DFT results

formula & case & functional & remark & forward activation barrier from the adsorbed reactant [eV] & reverse barrier referenced to the products adsorbed separately [eV] \\
\hline
reaction HCOOH* → HCO* + OH* on Ir(111) precovered with 2.5 Me-amd per nm² & 1.61 nm² cell, Me-amd: N,N'-dimethylacetamidinate & rev-vdW-DF2 & this method missed its lab check on clean surfaces' barriers & 0.41 & 0.21 \\
the reaction CH3CH2OH* → CH3CH2O* + H* on Rh(111) precovered with 3.0 CH2CHCH2 per nm² & 1.01 nm² cell & optB88-vdW//rev-vdW-DF2 & the same calculation in rev-vdW-DF2 missed its lab check on clean surfaces' barriers & 0.73 & 0.85 \\